Calculated properties

r2SCAN predicts that a neutral zirconium vacancy (V_Zr) in HfZrC (P3m1, No. 156) (27-atom supercell) has a mean outward displacement of first-shell atoms from the defect site of 0.127 Å and a max. displacement of host atoms of 0.128 Å. r2SCAN gives a neutral aluminum vacancy (V_Al) (next to 3 As and 1 Sb) in Ga₄Al₂As₃Sb₃ (P3m1, No. 156) (36-atom supercell) a mean outward displacement of first-shell atoms from the defect site of -0.137 Å and a max. displacement of host atoms of 0.434 Å.